Simulation summary

Task: estimate the MACE-MPA-0 (machine-learned potential) result for Ta12FeOsRu2 (space group Cm).
Answer: transverse acoustic velocity v_T in polycrystalline form 2.212 km/s and θ_D^el 289.1 K